Crystal  Symmetry  System  Method  Remark  Result
excess fluorine atom in a-TaC  -  average over simulation cells, zero-point energy not included  DFT-r2SCAN  not checked against measurements; a site's energy may be too low, if the glass itself settled; a most stable site has a host atom moved to another place, and a lower one may have been missed; an unconverged hop may be higher; leaves out a cell with no converged saddle; for H in metallic glasses such barriers are mostly above the measured ones; a learned potential made the glass  diffusion activation energy E_D 3.30 eV
anatase-phase TiO₂ with antimony substituting for 4 of the titanium atoms and 1 titanium vacancy in 16 formula units  -  most stable configuration found, fully relaxed cell, P1 symmetry  r²SCAN+rVV10  not checked against measurements  shortest cell length 3.812 Å; median cell edge length 3.839 Å; lattice constant along the longest crystallographic axis 9.604 Å; V_cell/Z 35.13 Å3; maximum atomic displacement from ideal positions 0.39 Å
H-terminated Si₀.₅Ge₀.₅(100)-(2×1) with one H per dimer atom  -  etch step (*Ge)(*Si)GeF2 + HF(g) + H2O(g) → (*Ge)GeF3 + *SiH + H2O(g) (HF breaking the Ge-Si back bond, with H2O as the proton's relay; once the site has reacted with 1 HF), at the Ge (initially F 1.75/1.77 Å, Si 2.39 Å, Ge 2.43 Å) where the 2.39 Å bond breaks, 1.22 nm² cell area  RPBE//r²SCAN+rVV10  not checked against measurements; one random arrangement of the alloy  simultaneous adsorption energy of both reactant molecules (below zero when bound) -0.30 eV; reaction energy from separated reactants to separated products 0.08 eV; relative energy of the adsorbed product state (separated reactants = 0) 0.23 eV; desorption energy of the gas-phase product -0.15 eV
α-Al2O3  R-3c  Ge on Al's site next to Si on Al's site, charge -1, spin 1/2, about C3 symmetry, nucleus: Al with 6 O at 1.81 to 1.99 Å, 4.09 Å from the atom with the most spin, mean of 3 alike  PBEsol on HSE06 geometries  this charge is never the stable one  ²⁷Al quadrupolar coupling constant -4.60 MHz; spin-up minus spin-down electron count in the atom's Voronoi cell 0.001 electrons
HI* → H* + I* elementary step on the (10-12) facet of NbSi₂ (Si termination, 7.8 F/nm² precoverage)  -  periodic surface cell of 1.53 square nanometres  r²SCAN+rVV10//rev-vdW-DF2  the same calculation in rev-vdW-DF2 missed its lab check on clean surfaces' barriers; the layer has a lower arrangement that the search missed; the barrier may be too high, as the path starts above the reactants' lowest state; the surface itself rearranges; counts from the reactant's rearranged layer; the top may be too high, as its layer is in a higher form than the reactant's  TS energy shift, covered minus clean surface, gas-referenced 0.74 eV
bare Ru(0001)  -  band of the rock of CH3 bonded to C (mixed with the twist of CH2 bonded to C and Zn; wag of CH2 bonded to C and Zn; the 4th highest in wavenumber of 4 such; 2 modes per cell) at the reacting site after the step ZnEt2 → ZnEt* + Et*, 1.0 nm² cell  DFT-PBEsol  such values missed their lab check in r2SCAN+rVV10; the product may have lower forms  harmonic freq. (intensity-weighted avg.) 900 cm^-1
Mo substituting for W at the (211) twin boundary in C11b WSi2  -  substituting on the most compressed W site, one solute atom per 0.85 nm²  DFT-r2SCAN  not checked against measurements  E_seg relative to a substitutional site in bulk WSi₂ (negative if bound) -0.02 eV
H-covered Ge(001)-2×1  -  reaction SnH4(g) + H* → SnH3* + H2(g) (exchange with a surface group; the two bonds swap partners) at a surface Sn atom next to Ge, 2.56 nm² cell  r²SCAN+rVV10  -  d(Sn–Sn) at the TS (bond formed) 3.94 Å; d(H–H) at the TS (bond formed) 0.85 Å; transition-state interatomic distance of the Sn–H bond broken in the reaction, smaller of two values 2.12 Å; transition-state interatomic distance of the Sn–H bond broken in the reaction, larger of two values 2.31 Å; lower bound on the imaginary frequency of the transition state 288 cm^-1
the gas-phase ligand exchange Ti(N(CH3)2)3Cp + Al(CH3)3 → Ti(N(CH3)2)2(CH3)Cp + Al(N(CH3)2)(CH3)2  -  -  PBE0-D3(BJ)//ωB97X-D3(BJ)  not checked against measurements; the saddle lies below the separated products  activation enthalpy ΔH‡ at 298 K for the singlet pathway from isolated reactants -4.8 kJ mol⁻¹
rutile SnO₂  -  Rh_{Sn} defect, charge 0, spin 1/2, about D2h symmetry, nucleus: Sn with 6 O at 2.06 to 2.07 Å, 4.76 Å from the atom with the most spin, mean of 4 alike  DD-PBE0 on HSE06 geometries  the isotropic part lacks core polarization  isotropic component of the tin-119 hyperfine tensor 1.24 MHz; A_dip(¹¹⁹Sn) (A∥ = A_iso + 2A_dip) -0.27 MHz
H₂SO₅ oxidation of the Si–H bond in Si(OSiH₃)₂(SiH₃)-H in water (cluster model of native oxide on Si)  -  stepwise oxidation mechanism, with 3 additional explicit waters, etchant as a preformed complex at 1 M  ωB97M-V/SMD//B3LYP-D4  this method missed its lab check  Gibbs energy change ΔG for forming the prereaction complex from the separated reactants at 25 °C 33.2 kJ mol⁻¹; G(TS1) − ΣG(isolated reactants) at 25 °C (Si–O bond formation and 3 H transfers) 86.6 kJ mol⁻¹; Gibbs energy of the second transition state relative to the separated reactants, H–O forms, Si–H breaks, O–O breaks and 3 H transfers, 25 °C 120.2 kJ mol⁻¹; free energy of the product complex with respect to the isolated reactants at 25 °C -439.9 kJ mol⁻¹
adsorbate-free β-Ga₂O₃(010)  -  Ge atom (in GeH3; bonded to 3 H, and to O of the surface) of reacted GeH4 (split into GeH3 (on O) and H (on Ga)), adsorption density 0.73 nm⁻²  r²SCAN on r²SCAN+rVV10 geometries  the surface is metastable, as it has a lower form; other products may be lower  Ge Bader charge (ground state) 1.58 e; q_Bader(Ge) with the core hole (hole charge included) 1.67 e; ΔN_Bader of the adsorbate (core-hole state minus ground state, overestimates charge transfer) 0.30
the reaction (CH3)3CNH2* → CH3C(CH2)(CH3)NH2* + H* on Rh(111) precovered with 1.9 (Cp) per nm²  -  1.57 nm² cell  r²SCAN+rVV10//rev-vdW-DF2  the same calculation in rev-vdW-DF2 missed its lab check on clean surfaces' barriers; the slab's lower magnetic state isn't used  energy barrier for the surface reaction from the adsorbed initial state 0.74 eV
bare WC(0001), ending in W  -  recoil ejection of W from the surface, single trajectory, topmost W bonded to 3 C atoms of the slab and given 13.21 eV of kinetic energy along the outward normal, 0.88 nm² supercell, T = 0 K  r²SCAN molecular dynamics  -  peak retarding force on the recoiling tungsten atom 8.16 eV/Å; tungsten height increase Δh at peak force 0.72 Å; trajectory angle to the surface normal upon detachment of the tungsten 2 °; tangential kinetic energy of the tungsten atom as it breaks free of the surface 0.00 eV; slab kinetic energy as the W atom clears the surface 0.63 eV; max. displacement in the slab as the W gets clear 0.18 Å
diffusion of the pair of substitutional Ti and a vacancy on Si sites along the Σ11 (113)[1-10] symmetric tilt grain boundary in fluorite CoSi2  -  -  RPBE  not checked against measurements  defect segregation energy with respect to bulk CoSi₂ (negative = bound) -2.46 eV
monoclinic HfO₂  -  Si_{Hf}–Si_{Hf} complex, charge +1, C1 symmetry, local vibrational mode: the 2nd highest of 2, mainly a stretch of O-Si  DFT-r2SCAN  its lab check passed, but had no case like this  wave number within the harmonic approximation 873 cm^-1; harmonic vibrational frequency (96-site supercell, single k-point) 871 cm^-1; harmonic frequency with ³⁰Si replacing ²⁸Si at both Si sites of the defect 864 cm^-1; harmonic LVM frequency with one ¹⁶O located 1.66 Å from the defect Si replaced by ¹⁸O 850 cm^-1
SrF2(111)  -  reaction Sr* + F* + HNMe2(g) → Sr(NMe2)* + HF(g) at a top Sr atom (originally bonded to 7 F), 1.29 nm² cell  RPBE//r²SCAN+rVV10  not checked against measurements  reaction energy for uptake of the ligand 2.64 eV
a-Ga-Zn-O (cation ratio Ga:Zn = 5:1)  -  O atom (bonded to 3 Ga at 1.87 to 1.92 Å), non-defective cell, melt-quench realization 8  DFT-r2SCAN  such values missed their lab check; a learned potential made the glass  ¹⁷O quadrupolar coupling constant C_Q 6.08 MHz; asymmetry parameter η of the electric field gradient tensor 0.23
wurtzite GaN  P63mc  Sc on Ga's site next to a vacancy of N, charge -1, spin 1, about Cs symmetry, nucleus: Ga with 3 N at 1.99 to 2.00 Å, 2.87 Å from the atom with the most spin  r²SCAN on HSE06 geometries  the ground state is unsure  nuclear quadrupole coupling constant (NQCC) of gallium-69 11.2 MHz; spin-up minus spin-down electron count in the atom's Voronoi cell 0.269 electrons
adsorbate-free W(110)  -  Cl atom (in BCl2; bonded to B, and to W of the surface) of the adsorbed product of the step BCl3 → BCl2* + Cl*, adsorption density 0.88 nm⁻²  r²SCAN ΔSCF on r²SCAN+rVV10 geometries  its lab check passed, but had no case like this; the product may have lower forms  Cl 2p3/2 binding energy (referenced to the Fermi level, calibrated to one measured line) 199.20 eV
hexagonal La₂O₃  P-3m1  vanadium substituting for La, charge +1, spin 1/2, about Cs symmetry, nucleus: La with 7 O at 2.32 to 2.73 Å, 3.39 Å from the atom with the most spin  r²SCAN on HSE06 geometries  -  spin-up minus spin-down electron count in the atom's Voronoi cell 0.006 electrons
Mn substituting for Si at the coherent interface of C54 TiSi2(001) with O-terminated α-quartz SiO2(0001)  -  substituting on the most open Si site, one solute atom per 0.59 nm², matched at 1:1 surface cells, rotated by 0.1°, SiO2 strained by -2.9% and -3.4%, with a the shortest axis and c the longest  DFT-r2SCAN  not checked against measurements; an idealized interface, with no sites tried inside the SiO2  E_seg relative to a substitutional site in bulk TiSi₂ (negative if bound) -0.35 eV
a-In-Zn-O (cation ratio In:Zn = 1:5)  -  H atom (neighbours Zn at 1.71 Å (which has 3 O), Zn at 1.73 Å (4 O); nearest O at 2.61 and 2.62 Å) at an O vacancy with one H 2.1 Å away (charge 0; as H on metal; the missing O was bonded to 4 Zn; the metals nearest to the vacant site are Zn at 1.9 Å, Zn at 2.0 Å, Zn at 2.1 Å, Zn at 2.4 Å and Zn at 2.7 Å)  LAK on r²SCAN geometries  a learned potential made the glass; it may ionize in a larger cell; this form is never the stable one in HSE06  s-orbital spin population in the atom's PAW sphere 0.012 electrons
non-defective Si-O bond near the SiO₂-on-Si₀.₇₅Ge₀.₂₅(001) interface (Si₀.₇₅Ge₀.₂₅ strained to Si)  -  0.8 Å into the amorphous SiO2 from interface 1, total charge 0, reaction: Si-O + HF → Si-F + H-O  r²SCAN+rVV10  one path at one site in one model; not checked against measurements  E_IS − E(site⁰) − E(HF, gas) -0.36 eV; transition-state energy relative to the isolated neutral site and gas-phase HF 1.36 eV; FS energy referenced to the separated reactants, neutral site and gas-phase HF 0.96 eV